W impurity at the Σ5 (210)[001] symmetric tilt grain boundary in face-centered cubic Rh, substituting for Rh 1.2 Å from the boundary plane, one solute atom per 0.81 nm²; r²SCAN (remark: this method missed its lab check); E_seg relative to a substitutional site in bulk Rh (negative if bound): -0.03 eV